According to r2SCAN, GaMn$_5$ in Cmmm has a manganese 3d occupation number per atom of 5.6, a manganese 3d band centre (filled states only, Fermi level at zero) of -3.40 eV, a gallium 4s occupation number per atom of 1.4, a gallium 4s band centre (filled states only, Fermi level at zero) of -7.10 eV, a gallium 4p occupation number per atom of 3.2 and a gallium 4p band centre (filled states only, Fermi level at zero) of -3.30 eV.
At the r2SCAN level, NiPdCu6 in P4/mmm shows a ħω_p of 6.38 eV, a Fermi velocity v$_F$ (rms) of 6.66 ×10⁵ m/s, a bulk resistivity × electron mean free path of 8.55 ×10⁻¹⁶ Ω m², a lowest Drude plasma frequency of 6.37 eV, a largest principal plasma frequency of 6.38 eV and a best-axis ρλ of 8.32 ×10⁻¹⁶ Ω m².
According to r2SCAN, Sc3TiPt12 in P4/mmm has an ε$_2$^inter(3 eV) of 31 and an ε$_2$^inter(5 eV) of 8.4.
At the r2SCAN level, ZnCePN in R-3m shows a V$_{zz}$ at the N nucleus of -0.32 ×10²¹ V/m², an electric field gradient asymmetry η at the nitrogen nucleus of 0.00, a N quadrupolar coupling constant C$_Q$ (absolute value) of 0.160 MHz and a highest nuclear quadrupole resonance frequency of nitrogen of 0.120 MHz.
According to HSE06, PtBa$_3$Se$_2$ in Immm has a calculated minimum direct band gap of 2.67 eV, a calculated band-gap energy (incl. SOC) of 2.48 eV and a calculated smallest same-k valence-to-conduction gap with SOC of 2.51 eV.
At the r2SCAN level, RhNi$_4$Nb in F-43m shows a Bader partial charge averaged over Nb sites of 1.44 e, a Bader partial charge averaged over Ni sites of -0.23 e and a Bader partial charge averaged over Rh sites of -0.52 e.
According to r2SCAN, Eu$_2$SiO$_3$Cl$_2$ in I4/m has an absolute difference between majority- and minority-spin VBM energies of 4.68 eV and a width of the fully spin-polarized energy window above the CBM of 0.40 eV.
According to r2SCAN, Pd$_5$MgCeP$_2$ in P4/mmm has a ρ × λ (worst axis) of 38.2 ×10⁻¹⁶ Ω m² and a spin polarization P of the electric current of -5 %.
According to r2SCAN+rVV10 shifted to the HSE06 gap, PbTl$_3$Rb$_3$Cl$_8$ in R-3m has a long-wavelength refractive index of 1.78, an electronic dielectric constant of 3.18, a n at 589 nm of 1.83, a long-wavelength birefringence of 0.011, a 589 nm birefringence of 0.013 and an Abbe number of 26.
At the r2SCAN shifted to the HSE06 gap level, HgMg$_2$F$_6$ in P-31m shows a direct-transition absorption onset at α = 1 × 10⁴ cm⁻¹ of 5.76 eV, a calculated energy difference ΔE (absorption onset minus band gap) of 0.75 eV, a direct-transition absorption onset at α = 10 × 10⁴ cm⁻¹ of 6.40 eV, a 589 nm absorption coefficient due to k-conserving transitions of 0.00 per μm and an ideal solar cell efficiency for a 0.5 μm thick absorber with direct absorption only of 0.0 %.
According to HSE06, Hg$_2$RbI in Cmcm has a calculated minimum direct band gap of 2.05 eV, a calculated band-gap energy (incl. SOC) of 1.31 eV and a calculated smallest same-k valence-to-conduction gap with SOC of 1.89 eV.
According to r2SCAN, Tl$_3$BS$_3$ in P2$_1$/m has a C11 of 19.6 GPa, a C12 of 10.9 GPa, a C13 of 12.5 GPa, a C22 of 35.1 GPa, a C23 of 12.2 GPa and a C33 of 34.5 GPa.